Simulation summary

compound & system & functional & remark & result \\
\hline
hydroxylated (0001) surface of α-Al2O3 with a bridging OH density of 15.3 nm⁻² & O atom (in H2HfO2; bonded to H and Hf; one of 2 alike) of the adsorbed product of the step O-H* + O-Hf(OH)3* → (O)2Hf(OH)2* + H2O (earlier: HfCl4 binds at O-H and loses Cl as HCl, then H2O replaces the grafted group's Cl with OH, releasing HCl (three times)), coverage = 0.73/nm2 & PBEsol ΔSCF on r²SCAN+rVV10 geometries & not checked against measurements; the product may have lower forms & O 1s CLS relative to O coordinated to 2 H in an isolated H2O molecule -4.49 eV \\
reaction [VOCl2(OH)(H2O)2] ⇌ [VO2Cl2]⁻ + 2 H2O + H⁺ in aqueous solution & - & DLPNO-CCSD(T)/CBS//B3LYP-D4 plus ωB97M-V/SMD solvation with no outer waters and a literature proton hydration energy & the same calculation in ωB97M-V/SMD missed its lab check; the method's mean absolute error on like measurements is 4.4 log units; a large T1 diagnostic & acid dissociation constant (pKa) at 25 °C -10.8 \\
polar orthorhombic (Pca21) HfO2 with Mg on 6.25% of the cation sites and compensating vacancies on 3.12% of the O sites & (111) film, +2% biaxial strain, one Hf30Mg2O62 SQS & PBEsol & not checked against measurements & calculated band gap (counting any defect levels) 3.89 eV \\
amorphous indium gallium zinc oxide with an atomic ratio of In:Ga:Zn = 1:3:2 & Ga atom (neighbours O at 1.84, 1.84 and 1.90 Å; H at 1.58 Å; nearest metal In at 3.00 Å; 1.58 Å from the defect) at an O vacancy holding one H (charge -1; as H on metal; the missing O was bonded to 2 In and 1 Ga; nearest metals In at 1.4 Å, In at 1.8 Å, Ga at 2.3 Å, Zn at 3.4 Å and Zn at 3.4 Å) & r²SCAN & not checked against measurements; a learned potential made the glass; metals trap two of the electrons, and in HSE06 such forms are almost never as stable as charge +1; without the cell's charged background, about 0.2 eV higher per unit of positive charge; with the core hole its sign may differ & initial-state chemical shift of the Ga 1s binding energy from its mean in the defect-free film -0.13 eV; Ga 1s BE shift (initial state only, same atom, defective minus pristine) 0.23 eV \\